Au6Cu5 (Immm), (001) surface, 17.8 Å film by r2SCAN+SOC (remark: doubtful: it includes the strain energy of another functional's geometry) → E_surf 1.25 J/m2
C3 Hf1 Nb1 W1 (#156), (112̄0) surface, 7.9 Å slab by vdW-DF2 → density of states within about 0.2 eV of the Fermi energy 0.400 states/eV per atom
Ir1 P1 Zr1 (#62), (1 0 0) surface, 9.7 Å slab by PBEsol → E_surf 2.68 J/m2
O4 S3 Y4 (#38) by PBEsol → volume per atom 16.4 Å^3/atom
P1 Pt3 Y1 (#107), neutral platinum vacancy (12-fold site), relative to the pure elements, supercell of 25 atoms by r2SCAN-L (remark: doubtful: it includes the strain energy of another functional's geometry) → E_form 1.41 eV
Zr3AlS (Cmcm), neutral Al interstitial, 30-atom cell by r2SCAN → density of states within about 0.4 eV of the Fermi energy 0.570 states/eV per atom
ordered Hf₀.₆Ti₀.₄S₂ (#12) by rVV10 → lowest Γ-point phonon frequency excluding acoustic modes (imaginary reported as negative) -49.98 cm⁻¹
La1 Pd1 Rh1 Si2 (#119) by r2SCAN → cell parameter a 4.199 Å, unit-cell parameter c 10.13 Å, ρ_calc 7.523 g/cm3, nearest-neighbor distance averaged over all atoms 2.613 Å, minimum nearest-neighbour distance 2.461 Å
Ag1 Cu3 (#123) by LDA → density of states within about 0.2 eV of the Fermi energy 0.288 states/eV per atom
Bi1 Sn4 Te5 (#87) by BEEF-vdW → computed energy band gap 0.00 eV
Ga1 La1 Se2 (#6) by PET-MAD-S 1.6+D3(BJ) (machine-learned potential) → formation energy per atom -1.60 eV per atom
PdV2Te6 (C2/m) by r2SCAN+rVV10 → total magnetic moment per atom 0.37 μB/atom
Sc6BiSb3Te2 (C2) by r2SCAN → formation energy per atom -1.17 eV per atom
Sb2Se3, Te substituting for Se (site 1 of 2) in a sheet, 1 in 18 by HSE06 (remark: doubtful: the result may have an error that comes from the set-up or the analysis) → electron affinity χ 3.68 eV
open-framework silicon (Si24) (#63), chlorine on a lattice site (site 1 of 3), on 1 of 60 sublattice sites by r2SCAN → cell parameter a 3.830 Å, b 10.73 Å, unit-cell parameter c 12.71 Å, average distance from the impurity site to the 4 nearest atoms 2.910 Å, volume change per atom 0.326 %
Al1 Fe2 Zn1 (#119), (1 0 0) surface, 5.4 Å slab by r2SCAN → computed energy band gap 0.00 eV
Cd1 S1 Te3 Zn3 (#25), neutral tellurium vacancy (next to 2 Cd and 2 Zn), relative to the pure elements, supercell of 32 atoms by r2SCAN → E_form 2.11 eV
F6 Li1 Pd1 Rb1 (#149) by PBEsol (remark: doubtful) → electron effective mass m* 6.14 mₑ
Sn4 Ti6 Y1 (#166), (101̄1) surface, 9.6 Å slab by r2SCAN → density of states within about 0.2 eV of the Fermi energy 1.084 states/eV per atom
Ir1 Mn5 (#189), (101̄0) surface, 11.3 Å slab by LDA (remark: doubtful: it includes the strain energy of another functional's geometry) → E_surf 4.02 J/m2
Au1 Nb2, film, in (100) orientation,, thickness ≈ 8 Å by HSE06 → computed energy band gap 0.00 eV
O6 Ru1 Sc1 Sr2 (#148), neutral lithium in an interstitial position, relative to the pure elements, supercell of 30 atoms by r2SCAN+D3(BJ) (remark: not the ground state; doubtful: it includes the strain energy of another functional's geometry) → E_form -0.47 eV
Cd4 Hg2 S3 Te3 (#8) by PET-OMAD-S (machine-learned potential) → formation energy per atom -0.34 eV per atom
Co3 Ni1 (#194), (0001) surface, 7.9 Å slab by MEAM (force field) → E_surf 1.79 J/m2